Calculated properties

At the r2SCAN level, CeHgSbO in No. 129 shows a 300 K effective density of valence-band states N_V of 5.7e+19 cm⁻³, a VB1–VB2 splitting in the spin channel of the VBM of 0.00 eV and a splitting between the highest spin-up and highest spin-down valence states of 0.03 eV.
At the r2SCAN+U level, MnVAsO6 in No. 163 shows a 300 K effective density of valence-band states N_V of 5.5e+19 cm⁻³, a VB1–VB2 splitting in the spin channel of the VBM of 0.31 eV and a splitting between the highest spin-up and highest spin-down valence states of 1.46 eV.
According to r2SCAN+U, LiV4OF11 in No. 1 has a 300 K effective density of valence-band states N_V of 5.2e+20 cm⁻³ and a VB1–VB2 splitting in the spin channel of the VBM of 0.04 eV.
At the r2SCAN level, Cs2Pu3O8(SeO3)2 in P-1 shows a 300 K effective density of valence-band states N_V of 2.6e+20 cm⁻³, a VB1–VB2 splitting in the spin channel of the VBM of 0.07 eV and a splitting between the highest spin-up and highest spin-down valence states of 0.48 eV.
At the r2SCAN+U level, CuFeF6 in No. 225 shows a 300 K effective density of valence-band states N_V of 2.8e+20 cm⁻³, a VB1–VB2 splitting in the spin channel of the VBM of 0.00 eV and a splitting between the highest spin-up and highest spin-down valence states of 0.29 eV.
According to r2SCAN+U, CoFeF6 in P-1 has a 300 K effective density of valence-band states N_V of 6.5e+20 cm⁻³, a VB1–VB2 splitting in the spin channel of the VBM of 0.32 eV and a splitting between the highest spin-up and highest spin-down valence states of 0.41 eV.
According to r2SCAN+U, orthoferrite EuFeO3 has a 300 K effective density of valence-band states N_V of 4.5e+19 cm⁻³, a VB1–VB2 splitting in the spin channel of the VBM of 0.00 eV and a splitting between the highest spin-up and highest spin-down valence states of 0.09 eV.
At the r2SCAN+rVV10 level, Tl4YNp3Se8 in R-3m shows a 300 K effective density of valence-band states N_V of 4.1e+19 cm⁻³, a VB1–VB2 splitting in the spin channel of the VBM of 0.00 eV and a splitting between the highest spin-up and highest spin-down valence states of 0.75 eV.
At the r2SCAN level, Np3CmO8 in R-3m shows a 300 K effective density of valence-band states N_V of 1.6e+20 cm⁻³, a VB1–VB2 splitting in the spin channel of the VBM of 0.01 eV and a splitting between the highest spin-up and highest spin-down valence states of 2.05 eV.
According to r2SCAN+rVV10, RbNaPuBr6 in No. 163 has a 300 K effective density of valence-band states N_V of 1.5e+20 cm⁻³, a VB1–VB2 splitting in the spin channel of the VBM of 0.00 eV and a splitting between the highest spin-up and highest spin-down valence states of 0.39 eV.
At the r2SCAN+rVV10 level, Fr2NpCl6 in Fm-3m shows a 300 K effective density of valence-band states N_V of 1.1e+21 cm⁻³, a VB1–VB2 splitting in the spin channel of the VBM of 0.00 eV and a splitting between the highest spin-up and highest spin-down valence states of 1.25 eV.
At the r2SCAN+U level, BaCrF6 in No. 12 shows a 300 K effective density of valence-band states N_V of 2.3e+20 cm⁻³, a VB1–VB2 splitting in the spin channel of the VBM of 0.09 eV and a splitting between the highest spin-up and highest spin-down valence states of 1.25 eV.
According to r2SCAN, Sr2Cu3O4Cl2 in No. 139 has a 300 K effective density of valence-band states N_V of 7.4e+19 cm⁻³, a VB1–VB2 splitting in the spin channel of the VBM of 0.95 eV and a splitting between the highest spin-up and highest spin-down valence states of 0.48 eV.
According to r2SCAN, GdInTeO6 in No. 149 has a 300 K effective density of valence-band states N_V of 6.8e+20 cm⁻³, a VB1–VB2 splitting in the spin channel of the VBM of 0.00 eV and a splitting between the highest spin-up and highest spin-down valence states of 0.02 eV.
At the r2SCAN level, TlOsTaO6 in No. 8 shows a 300 K effective density of valence-band states N_V of 1.8e+20 cm⁻³, a VB1–VB2 splitting in the spin channel of the VBM of 0.08 eV and a splitting between the highest spin-up and highest spin-down valence states of 0.05 eV.
According to r2SCAN+U, CsV3O(PO4)(P2O7)2 in No. 8 has a 300 K effective density of valence-band states N_V of 2.2e+20 cm⁻³, a VB1–VB2 splitting in the spin channel of the VBM of 0.11 eV and a splitting between the highest spin-up and highest spin-down valence states of 1.28 eV.
At the r2SCAN+U+rVV10 level, PbMnBr6 in No. 162 shows a 300 K effective density of valence-band states N_V of 4.2e+19 cm⁻³, a VB1–VB2 splitting in the spin channel of the VBM of 0.18 eV and a splitting between the highest spin-up and highest spin-down valence states of 0.05 eV.
At the r2SCAN+rVV10 level, Cs2RbRuCl6 in Fm-3m shows a 300 K effective density of valence-band states N_V of 4e+20 cm⁻³, a VB1–VB2 splitting in the spin channel of the VBM of 0.00 eV and a splitting between the highest spin-up and highest spin-down valence states of 0.36 eV.
At the r2SCAN+rVV10 level, K3U2VTe6 in No. 12 shows a 300 K effective density of valence-band states N_V of 6.1e+19 cm⁻³, a VB1–VB2 splitting in the spin channel of the VBM of 0.15 eV and a splitting between the highest spin-up and highest spin-down valence states of 0.96 eV.
According to r2SCAN+U, Cu2CoFe3(PO4)6 in R3 has a 300 K effective density of valence-band states N_V of 2.2e+20 cm⁻³, a VB1–VB2 splitting in the spin channel of the VBM of 0.01 eV and a splitting between the highest spin-up and highest spin-down valence states of 0.02 eV.
At the r2SCAN+rVV10 level, CsLiNpBr5 in No. 2 shows a 300 K effective density of valence-band states N_V of 4.4e+20 cm⁻³, a VB1–VB2 splitting in the spin channel of the VBM of 0.10 eV and a splitting between the highest spin-up and highest spin-down valence states of 1.96 eV.
According to r2SCAN+rVV10, C13H10CuN2O6 in P-1 has a 300 K effective density of valence-band states N_V of 5.1e+20 cm⁻³, a VB1–VB2 splitting in the spin channel of the VBM of 0.00 eV and a splitting between the highest spin-up and highest spin-down valence states of 0.38 eV.
According to r2SCAN+U, MgMn4O4F6 in No. 1 has a 300 K effective density of valence-band states N_V of 1.4e+21 cm⁻³, a VB1–VB2 splitting in the spin channel of the VBM of 0.04 eV and a splitting between the highest spin-up and highest spin-down valence states of 0.02 eV.
At the r2SCAN+rVV10 level, CuC6O4N8H4 in No. 2 shows a 300 K effective density of valence-band states N_V of 3.9e+20 cm⁻³ and a VB1–VB2 splitting in the spin channel of the VBM of 0.06 eV.